| formula | space group | system | functional | remark | result |
|---|---|---|---|---|---|
| rearranged, fluorinated (10-10) surface of wurtzite ZnO with fluorine on it, after adsorbing 6.0 molecules of HF per square nanometer | - | removal of one surface atom as ZnF2(g), 1.34 nm² cell | r2SCAN+rVV10 | not checked against measurements; a rebuilt layer, which a real surface needn't reach; an upper bound | removal energy (at the easiest site found, with any ligands taken from the surface) 3.96 eV |
| nonpolar orthorhombic Pbcn polymorph of HfO2 at an Ba cation fraction of 3.12% and a compensating O-vacancy site fraction of 1.56% | - | clamped to the polar phase's (001) plane at -3% biaxial strain, in its own lowest orientation, one quasi-random Hf31BaO63 cell | DFT-PBEsol | not checked against measurements | shortest edge of the pseudocubic cell 4.870 Å; middle edge of the pseudocubic cell 5.091 Å; longest edge of the pseudocubic cell 5.795 Å |
| OH_ads → H_ads + O_ads on θ-CuAl2(001), Al-terminated | - | - | RPBE//rev-vdW-DF2 | - | activation barrier from the adsorbed reactant 0.79 eV |
| the gas-phase dissociative electron attachment e⁻ + MnCl(CO)3 → MnCl(CO)2⁻ + CO | - | - | r2SCAN-D4//ωB97X-D3(BJ) | not checked against measurements; the double hybrid and the other functionals disagree; a ground state's spin is unsure | thermochemical threshold energy at 0 K -0.38 eV |
| amorphous Al2O3 with 7.2 OH per nm² | - | trichloro(cyclopentadienyl)hafnium adsorbed, 1.11 nm² cell | ωB97M-V//r2SCAN+rVV10 | not checked against measurements; includes a surface proton's move; one patch of a glass that a learned potential made; the slab has a lower form | molecular adsorption energy (negative if bound) -2.04 eV |
| gaseous tricarbonyl(nitrosyl)cobalt (Co(CO)3(NO)) | - | N atom (bonded to O and Co), isolated molecule | r2SCAN ΔSCF on r2SCAN+rVV10 geometries | - | core-level N 1s binding energy (from the vacuum level, calibrated to one measured line) 408.51 eV; core-level N 1s binding-energy shift (relative to N bonded to 3 H in gaseous NH3) 2.99 eV; initial-state part of the N 1s shift (relative to N bonded to 3 H in gaseous NH3) 5.53 eV; final-state (screening) part of the N 1s shift (relative to N bonded to 3 H in gaseous NH3) -2.54 eV |
| heavily germanium-doped InP (F-43m, 1.2×10²¹ dopant atoms/cm³ on 6.25% of the phosphorus sites) | - | periodic array of neutral dopants, at the undoped r2SCAN+rVV10 lattice, no spin-orbit coupling | DFT-r2SCAN | not checked against measurements | dopant scattering potential for holes (rms matrix element times cell volume, between states 0.76 Å⁻¹ apart and 0.25 eV from the band edge) 150 eV Å³ |
| gaseous GaMeCl2 | - | name: dichloro(methyl)gallium | B2GP-PLYP-D3(BJ)//ωB97X-D3(BJ) | - | vertical ionization energy 11.04 eV |
| amorphous In-Zn oxide (In:Zn = 1:1) | - | mean spectrum of 8 random O atoms, defect-free, quenched sample 4, 1 eV broadening, energy scale calibrated to ZnO's measured peak | r2SCAN with half a core hole | not checked against measurements; a learned potential made the glass | peak cross-section of the O K-edge absorption (1st of 2 peaks) 0.91 Mb; peak cross-section of the O K-edge absorption (2nd of 2 peaks) 0.95 Mb |
| single Ru adatom on Ta(110) with W in a quarter of its top layer | - | - | DFT-PBEsol | the same calculation in r2SCAN+rVV10 missed its lab check on metal adatoms; the added element's arrangement is assumed | adsorption energy from the free atom (negative if bound) -7.839 eV |
| gaseous TiCp(NMe2) | - | name: (cyclopentadienyl)(dimethylamido)titanium | ωB97M-V//ωB97X-D3(BJ) | - | Ti 3d share of the orbital emptied by vertical ionization 72 %; Ti 4s share of the orbital emptied by vertical ionization 21 %; root-mean-square radius of the orbital emptied by vertical ionization 1.4 Å |
| Al2Ru | I4/mmm, tetragonal | - | PBEsol + Boltzmann transport with electron-phonon scattering | the same calculation in r2SCAN missed its lab check; its Fermi surface is small, so slight doping could change this greatly; it has a gap, or nearly one, in some functional, so may be no metal | phonon-limited resistivity at 295 K (along a) 55.0 μΩ cm; phonon-limited resistivity at 295 K (along c) 27.4 μΩ cm; phonon-limited resistivity at 295 K (from the conductivity's mean over directions) 41.2 μΩ cm; electron mean free path at 295 K, as ρλ over the phonon-limited resistivity 34.8 nm |
| Ni2Si | Pnma, orthorhombic | Si–vacancy pair on the Ni sublattice | DFT-r2SCAN | not checked against measurements | migration volume (along c) 4.4 Å³; Vineyard attempt frequency (along c) 2.1 THz; magnitude of the saddle's imaginary frequency (along c) 2.7 THz |
| fluorinated anatase TiO2(101), with 10.3 F per nm² | - | ligand transfer F* + TiCl4 → Cl* + TiFCl3, which hands Cl to a top Ti atom (originally bonded to 4 O and 2 F), 1.16 nm² cell | RPBE//r2SCAN+rVV10 | r2SCAN+rVV10 missed its lab check on barriers; a lower path may exist | activation barrier (from the adsorbed state) 1.22 eV; transition-state energy (relative to the separated reactants) 1.49 eV; reverse barrier (from the adsorbed products) 1.08 eV; overall barrier (largest rise from any state to a later one, desorption included) 1.49 eV |
| HNEtMe adsorbed on bare Ge(100), with buckled dimers (p(2×2)) | - | coverage 0.78 per nm², intact | r2SCAN+rVV10 | this method missed its lab check | adsorption energy (negative if bound) -1.66 eV |
| amorphous SiO2 surface bearing 4.1 OH groups per nm² | - | reaction O-H* + SnCl4 → O-SnCl3* + HCl, 1.45 nm² cell, gas at 10 Pa | transition-state theory on HSE06-D3(BJ)//r2SCAN+rVV10 | r2SCAN+rVV10 missed its lab check on sticking probabilities; a lower path may exist; one patch of a glass that a learned potential made; the slab has a lower form | log10 of the net rate per site in s⁻¹, ignoring competing reactions (150 °C) -0.4; log10 of the net rate per site in s⁻¹, ignoring competing reactions (250 °C) -0.4; log10 of the net rate per site in s⁻¹, ignoring competing reactions (350 °C) -0.4; log10 of the net rate per site in s⁻¹, ignoring competing reactions (450 °C) -0.4 |
| aqueous-phase reaction between H2O and Sn(OH)3(OSi(OH)3) producing Si(OH)4 and Sn(OH)4 | - | undissociated molecules at 1 mol/L in pure water, no explicit solvent | PBE0-D3(BJ)/SMD//B3LYP-D4 | checked against only a few measurements | Gibbs energy of reaction at 25 °C -5.8 kJ/mol |
| CHCHCHCHCCC* + O* -> CCHCHCHCCC* + OH* on Mo (110) | - | - | r2SCAN+rVV10//rev-vdW-DF2 | the same calculation in rev-vdW-DF2 missed its lab check | activation barrier from the separately adsorbed reactants 1.42 eV |
| substitutional defect Zn_Mo in an unsupported 2H-MoSe2 sheet one monolayer thick | - | - | r2SCAN+rVV10 with spin–orbit coupling | such values missed their lab check | transition level above valence band (+1/0) -0.09 eV; transition level below conduction band (+1/0) 1.55 eV; transition level relative to the vacuum level (+1/0) -5.57 eV; transition level above valence band (0/-1) 0.65 eV; transition level below conduction band (0/-1) 0.81 eV; transition level relative to the vacuum level (0/-1) -4.83 eV |
| amorphous In-Ga-Zn oxide (In:Ga:Zn = 2:2:1) | - | O atom (bonded to 2 In and 2 Zn at 2.02 to 2.19 Å), defect-free, quenched sample 8 | DFT-r2SCAN | such values missed their lab check; a learned potential made the glass | quadrupole coupling C_Q of ¹⁷O 1.39 MHz; field-gradient asymmetry η 0.66 |
| Σ67 STGB in fcc Ag (GB plane (337), rotation axis [1-10]) | - | - | DFT-r2SCAN | not checked against measurements; a lower structure may exist; the work of separation may be too high; may not be converged; may depend on the cell's size | work of separation 1.74 J/m² |
| amorphous silicon oxycarbide with 9% C and no H (modelled as Si42C10O64) | - | reaction Si-C + H2 → Si-H + H-C of one molecule with one Si-C bond, lowest found in a search over such bonds | r2SCAN+rVV10 | barely checked against measurements; the glass is a bond-switching model; probably about 0.2 eV too low, to judge by coupled cluster on molecules | transition-state energy (relative to the free gas and the empty glass) 1.45 eV |
| non-crystalline In-Zn oxide of metal composition In:Zn = 1:5 | - | In atom (bonded to 5 O; 3.93 Å from the defect) at an O vacancy holding one H (charge -1; as H on metal; the missing O was bonded to 1 In and 3 Zn; nearest metals Zn at 1.8 Å, Zn at 2.2 Å, In at 2.3 Å, Zn at 2.5 Å and Zn at 3.1 Å) | HSE06 on r2SCAN geometries | such values missed their lab check, which had only other elements; a learned potential made the glass; it may ionize in a larger cell; metals trap two of the electrons, and in HSE06 such forms are almost never as stable as charge +1 | quadrupole coupling C_Q of ¹¹⁵In 239 MHz |
| non-crystalline In-Zn oxide of metal composition In:Zn = 5:1 | - | Zn atom (bonded to 4 O; 3.15 Å from the defect) at an O vacancy holding one H (charge +1; as H on metal; the missing O was bonded to 4 In and 1 Zn; nearest metals Zn at 1.9 Å, In at 2.4 Å, In at 2.6 Å, In at 2.8 Å and In at 2.8 Å) | DFT-r2SCAN | not checked against measurements; a learned potential made the glass; without the cell's charged background, about 0.2 eV higher per unit of positive charge; with the core hole its sign may differ | initial-state Zn 1s binding-energy shift (relative to its element's mean in the defect-free film) 0.27 eV; initial-state Zn 1s binding-energy shift (relative to the same atom without the defect) 0.09 eV |